DFT (r2SCAN) gives La3Al2Tl2Sn2 (Cm) a theoretical VBM–CBM gap of 0.00 eV.

PBEsol+DMFT predicts that a neutral Si vacancy (V_Si) (site 2 of 4) in Co3Ni3Si4 (cobalt nickel silicide) (Pmm2, no. 25) (cell size N_atoms = 30) has a max. long-lived d moment (PM state) of 0.442 Bohr magnetons and a largest instantaneous d-shell magnetic moment of 1.466 Bohr magnetons.

DFT (r2SCAN) gives a neutral Hf vacancy (V_Hf) in Hf2CSe (P6_3/mmc, no. 194) (cell size N_atoms = 32) a DOS near EF (about ±0.4 eV) of 0.212 states/eV per atom.

PET-OMat-S (machine-learned potential) gives an In-for-Cd substitution (In_Cd) (site 2 of 4) in Cd4S3Te (Pm, no. 6) (site fraction 1/16) an energy of substitution of 0.55 eV.

hybrid DFT (HSE06) predicts that AgTaSeS2 (Cmcm, no. 63) has a theoretical VBM–CBM gap of 0.66 eV.

DFT (r2SCAN) predicts that Cd3HgS4 (Amm2) has a formation energy of -0.64 eV/atom.

GW (G₀W₀@r²SCAN) gives neutral interstitial Te (Te_i) in WMo3S6Te2 (Pm, no. 6) (cell size N_atoms = 24) (remark: doubtful: the cells may differ in a second way, such as a distortion that only some of them made, so their differences needn't come from the stated change) a theoretical largest energy gap near the Fermi level of 0.656 eV and a theoretical energy of the lowest unoccupied state relative to the highest occupied state of 0.656 eV.

BLYP gives Pb3CdS4 (lead cadmium sulfide) (Pm-3m, no. 221) a DOS near EF (about ±0.4 eV) of 0.186 states/eV per atom.

DFT (r2SCAN) predicts that neutral H at an interstitial site (H_i) in La-Pd-Ga-Sn compound La2Pd3Ga4Sn (P-4m2, no. 115) (cell size N_atoms = 30) has a maximum host-atom displacement of 0.213 angstrom.

hybrid DFT (HSE06) gives a neutral La vacancy in La3CoAl3Sn2 (P31m) (27-atom cell) a DOS near EF (about ±0.4 eV) of 0.337 states/eV per atom.

SCAN+rVV10 predicts that HfP2O6ClF (P3m1, no. 156) has a volume of 15.4 Å3/atom.

DFT (LDA) gives a sheet of NbGeTe4 (Cmc21) (1 layer) a workfunction of 4.65 eV.

hybrid DFT (HSE06) gives the La-Ni-Ga compound La2NiGa6 (Fm-3m, no. 225) a theoretical VBM–CBM gap of 0.00 eV.

TASK gives Ga substituting for Cu in CuBC4N4 (P-43m) (1 in 4) a theoretical largest energy gap near the Fermi level of 2.567 eV and a theoretical energy of the lowest unoccupied state relative to the highest occupied state of 0.000 eV.

DFT (r2SCAN) gives the (110) facet of Zr-Nb-Pd compound Zr2NbPd (P4/mmm, no. 123) (9.5 Å thick film) a workfunction of 3.99 eV.

DFT (r2SCAN) gives Mg4SnS3Te2 (Cm, no. 8) a unit-cell parameter a of 6.846 angstrom, a lattice constant b of 3.957 angstrom, a lattice parameter c of 16.59 angstrom, a crystal density of 4.231 g/cm³, a mean nearest-neighbor separation of 2.740 angstrom and an average distance from S to its 6 nearest neighbors of 2.733 angstrom.

r²SCAN+D3(BJ)-ATM predicts that Zr2V2CuAg3Ga8 (Fmm2) has an electron spin polarization in an energy window around EF of 9.33 % and a highest spin magnetic moment among all atomic sites of 1.894 Bohr magnetons.

vdW-DF2 predicts that an Ag-for-Al substitution (Ag_Al) in V2AlC MAX phase (site fraction 1/8) has a DOS near EF (about ±0.4 eV) of 0.609 states/eV per atom.

r²SCAN+SOC predicts that Zr5Ga3O (zirconium gallium oxide) (P6_3/mcm, no. 193) has a DOS near EF (about ±0.4 eV) of 0.552 states/eV per atom.

MS-B86bl gives Ti3AlO (titanium aluminum oxide) (Cmcm, no. 63) (remark: doubtful: it includes the strain energy of another functional's geometry) a formation energy of -1.24 eV/atom.

DFT (PBEsol) predicts that a neutral Ge vacancy (V_Ge) (site 2 of 7) in SnGe11 (tin germanide) (Pmm2, no. 25) (germanium-rich, 24 atoms/cell) (remark: doubtful) has a defect formation enthalpy ΔHf of 1.71 eV.

DFT (PBEsol) predicts that a Zr-for-Ti substitution (Zr_Ti) in Ti2V2GaS8 (titanium vanadium gallium sulfide) (Imm2, no. 44) (site fraction 1/4) has a DOS near EF (about ±0.4 eV) of 0.491 states/eV per atom, an electron spin polarization in an energy window around EF of -1.57 %, a cell spin magnetic moment of 1.895 Bohr magnetons and a highest spin magnetic moment among all atomic sites of 0.415 Bohr magnetons.

DFT (PBEsol) predicts that the (0001) facet of Gd-Cd compound GdCd3 (P6_3/mmc, no. 194) (4.9 Å thick film) has a DOS near EF (about ±0.2 eV) of 1.615 states/eV per atom, an electron spin polarization in an energy window around EF of -37.30 % and a highest spin magnetic moment among all atomic sites of 7.171 Bohr magnetons.

r²SCAN+rVV10 gives CGe3 (Pmmn, no. 59) a DOS near EF (about ±0.4 eV) of 0.052 states/eV per atom.